We ran transition-state theory on HSE06-D3(BJ)//r²SCAN+rVV10 on the reaction O-H* + Hf(NO3)4 → O-Hf(NO3)3* + HNO3 on amorphous HfO2 with 6.7×10¹⁴ OH/cm² (A = 1.19 nm², P = 10 Pa) (remark: r2SCAN+rVV10 missed its lab check on sticking probabilities; a lower, reacted state exists; one patch of a glass that a learned potential made) and found that its lg(r_net / s⁻¹) per site, competing pathways excluded, T = 150 °C is 1.2, its lg(r_net / s⁻¹) per site, competing pathways excluded, T = 250 °C is 3.3, its lg(r_net / s⁻¹) per site, competing pathways excluded, T = 350 °C is 4.0 and its lg(r_net / s⁻¹) per site, competing pathways excluded, T = 450 °C is 4.0.